Calculated properties

amorphous Zn$_2$SiO$_4$ network, reaction Zn-O + H2O → Zn-OH + H-O of one molecule with one Zn-O bond, a single bond of length 1.93 Å selected for low TS energy, target Zn bound to 4 O, departing O bound to 1 Si plus 2 Zn at 107° and 117° from the bond | r2SCAN+rVV10 (remark: barely checked against measurements; a learned potential made the glass; other bonds change too; probably about 0.2 eV too low, to judge by coupled cluster on molecules; the search is unsure in glasses with a metal; includes the molecule's move from another atom, where it may react more easily; the attacked bond doesn't fully break) | E$_a$ (from the molecule's lowest state next to the bond) 0.27 eV